First-principles data

We ran r2SCAN+rVV10 on t-phase HfO2 (P42/nmc) doped with 6.25% Nb (cation-site basis) and 3.12% N (anion-site basis) (zero pressure, one Hf30Nb2O62N2 SQS) and found that its volume per cation is 33.10 Å3.

When the reaction SiHCl3(g) → SiHCl2* + Cl* (dissociative adsorption) at the two atoms of one dimer (bare Ge and bare Ge) on otherwise H-terminated Si0.5Ge0.5(001)-(2×1), coherently strained to Si (−2.0% strain) (2.36 nm² supercell) is calculated with r2SCAN+rVV10 (remark: one random arrangement of the alloy), the change in activation energy on including ZPE, with the adsorbed state as the initial state is -0.01 eV, the zero-point correction to ETS, with the separated reactants as the zero of energy is 0.00 eV, the zero-point vibrational energy (ZPVE) correction to the adsorption energy of the reactant before it reacts is 0.01 eV and the zero-point vibrational contribution to the energy of reaction, with the separated reactants as the zero of energy and the product as the final state is 0.01 eV.

When an In atom (bonded to 5 O; to 6 O without the defect; 2.62 Å from the defect) at an O vacancy (charge +2; the missing O was bonded to 2 In and 2 Zn; nearest metals Zn at 2.3 Å, In at 2.6 Å, Zn at 2.8 Å, In at 2.8 Å and Ga at 3.1 Å) in a-InGaZnO (In:Ga:Zn = 5:1:3) is calculated with r2SCAN (remark: such values missed their lab check, which had only other elements; a learned potential made the glass; includes a lasting rearrangement of the glass), the nuclear quadrupole interaction constant C_Q(¹¹⁵In) is 205 MHz and the asymmetry parameter of the nuclear quadrupole interaction is 0.39.

When the reaction CCHCHO* + O* → CCHCO* + OH* on Cu(111) is calculated with rev-vdW-DF2 (remark: not checked against measurements), the ΔEr (each adsorbed species calculated separately) is 0.25 eV.

We ran HSE06 (relaxed in HSE06) on an interstitial N2 molecule in amorphous In-Ga-Zn oxide (In:Ga:Zn = 2:3:1) (Fermi level at the conduction band minimum, against N2 gas) (remark: a learned potential made the glass; not checked against measurements; without dispersion) and found that its SD of E_f over sites next to voids (q = 0) is 0.50 eV.

When MoOCl4 adsorbed on a full inhibitor layer of pyridine (bound by pyridine → C5H4N* + ½ H2; 4.7 per nm²) on clean W(110) (surface cell area 1.48 nm²) is calculated with transition-state theory on rev-vdW-DF2//r2SCAN+rVV10 (remark: not checked against measurements; each molecule is taken to wait as the bound ion; the adsorbed precursor is ionized, so this holds only at about one per cell; with estimated vibrations), the Arrhenius activation energy of molecular desorption at 400 °C is 2.00 eV, the log10 of the molecular desorption rate constant in s⁻¹ at 250 °C is -2.7, the log10 of the molecular desorption rate constant in s⁻¹ at 400 °C is 1.6 and the log10 of the molecular desorption rate constant in s⁻¹ at 550 °C is 4.3.

When Rh (Fm-3m, #225) (under (111)[11-2] shear, all other stress components relaxed) is calculated with r2SCAN, the true stress in shear at 17.5% strain is 12.0 GPa.

When Ni(PF3)4 adsorbed on Ni/Si-terminated NiSi(010) (axes b < a < c) is calculated with detailed balance with unit sticking on optB88-vdW//rev-vdW-DF2 (remark: the same calculation in rev-vdW-DF2 missed its lab check on binding energies; the surface itself rearranges), the desorption rate constant at 200 °C, log10(k/s⁻¹) is 12.1, the desorption rate constant at 300 °C, log10(k/s⁻¹) is 13.0 and the desorption rate constant at 400 °C, log10(k/s⁻¹) is 13.6.